First-principles data

Task: estimate the PET-MAD-S 1.6 (machine-learned potential) result for trigonal Nb$_2$TaHf$_3$C$_6$ (space group P$\bar{3}$m1) (biaxially strained by -1.2% in the (11$\bar{2}$0) plane).
Answer: volume 11.5 Å³/atom

Q: What does PW91 give for rhombohedral magnesium germanium nitride (space group R3m)?
A: The bulk modulus is 121 GPa.

Task: estimate the SevenNet-l3i5 (machine-learned potential) result for tetragonal MnCaF$_4$ (space group I4/mcm) (biaxially strained by -2.4% in the (001) plane).
Answer: volume 12.8 Å³/atom

Q: What does PBEsol give for tetragonal zirconia (uniaxial [001] strain of -1%)?
A: The lattice constant a is 3.589 Å, the lattice constant c is 5.126 Å, the density is 6.197 g/cm³, the mean distance to the nearest neighbour is 2.078 Å, the shortest distance from Zr to its first shell of neighbours is 2.078 Å and the longest distance from Zr to its first shell of neighbours is 2.078 Å.
Measurements on unstrained ZrO2 (tetragonal, P42/nmc) find a = 5.11 Å (face-centred fluorite-type cell) and a density of 6.09 g/cm³ (ceramic, Y2O3-stabilised).

Task: estimate the PBEsol result for trigonal Mo$_3$W$_2$HfN$_6$ (space group P$\bar{3}$m1) (biaxially strained by +2.25% in the (11$\bar{2}$0) plane).
Answer: strain normal to the (11-20) plane -1.530 %

Q: What does PBEsol give for monoclinic Bi$_4$Cd$_4$CaSr (space group P2/m)?
A: The shortest distance from Bi to its first shell of neighbours is 2.941 Å and the longest distance from Bi to its first shell of neighbours is 3.371 Å.

Task: estimate the PBEsol result for rhombohedral AlInCaO$_4$ (space group R3m).
Answer: lattice constant a 3.380 Å, lattice constant c 26.64 Å, density 4.646 g/cm³ and mean distance to the nearest neighbour 2.003 Å

Q: What does PBE give for rhombohedral NbVLi$_2$O$_6$ (space group R3) (remark: doubtful: it includes the strain energy of another functional's geometry)?
A: The energy of formation is -2.40 eV/atom.

Task: estimate the PBEsol result for NiSi2 (space group Fm-3m).
Answer: lowest optical phonon at the zone centre (negative if imaginary) 310.3 cm⁻¹

Q: What does PBE give for orthorhombic NiNbC (space group Pmma)?
A: The net moment is 0.00 μB/atom.

Task: estimate the PBEsol result for cubic Ru$_3$Pd (space group Pm$\bar{3}$m).
Answer: lowest optical phonon at the zone centre (negative if imaginary) 141.2 cm⁻¹

Task: estimate the PBEsol result for AuNi2 (space group I4/mmm).
Answer: volume 12.6 Å³/atom